compound  space group  case  method  result
Ta2Ti3N5  No. 187  -  GGA-PBEsol  average DOS within approximately ±0.2 eV of the Fermi level 0.629 states/eV per atom; spin polarisation of the electronic states near the Fermi level -1.36 %; largest single-site spin moment (m_max) 0.235 μ_B
TiRhCu  No. 15  biaxially strained by +4.5% in the (010) plane  BLYP  average DOS within approximately ±0.2 eV of the Fermi level 0.629 states/eV per atom; strain-induced change in total energy 46.96 meV/atom; average in-plane stress (σxx + σyy)/2 (tensile > 0) 10.42 GPa
ScZrAl  I4mm  -  AM05  average DOS within approximately ±0.2 eV of the Fermi level 0.802 states/eV per atom; Fermi velocity averaged over the Fermi surface 3.177 10⁵ m/s
BaNi3  R-3m  +2% uniaxial strain along [0001]  r2SCAN+rVV10  average DOS within approximately ±0.2 eV of the Fermi level 0.818 states/eV per atom; Fermi velocity averaged over the Fermi surface 3.158 10⁵ m/s; strain-induced change in total energy 3.032 meV/atom; uniaxial stress σ (positive in tension) 2.522 GPa
TaRh  No. 51  lattice fixed to that of MoRh  r²SCAN  average DOS within approximately ±0.2 eV of the Fermi level 0.797 states/eV per atom; Fermi velocity averaged over the Fermi surface 4.693 10⁵ m/s
NbPdGe  No. 187  -  HSE  average DOS within approximately ±0.2 eV of the Fermi level 0.561 states/eV per atom
B2 VRu  Pm-3m  -  r²SCAN  average DOS within approximately ±0.2 eV of the Fermi level 1.558 states/eV per atom; Fermi velocity averaged over the Fermi surface 3.195 10⁵ m/s
NbSi  No. 63  lattice fixed to that of ZrSi  DFT-LDA  average DOS within approximately ±0.2 eV of the Fermi level 0.635 states/eV per atom; Fermi velocity averaged over the Fermi surface 4.614 10⁵ m/s